First-principles data

With r2SCAN meta-GGA, we obtain for an interstitial Ni atom in amorphous hydrogenated silicon nitride, a-SiN:H, containing 20 at.% H (charge +3 e, most stable site in each amorphous cell, cell-averaged) (remark: this method missed its lab check; the glass is a bond-switching model; charge or spin leaves the guest in some cells; the guest binds to a flaw of the glass in some cells) a distance from Ni to its nearest atom of 1.71 Å.
With GGA-PBEsol, we obtain for Ni_Rh at the 60° 1/2⟨110⟩ dislocation in Rh [Fm-3m] (b = 1/2⟨110⟩, ξ ∥ ⟨110⟩, (111) glide plane, defect repeated periodically every 8.0 Å along the line) a distance from Ni to its nearest atom (at the core) of 2.5 Å, a Löwdin charge of Ni (at the core) of 0.41 e, a distance of its best site from the core's centre of 3.0 Å and an excess Voronoi volume of its best site in the clean core of -2.5 %.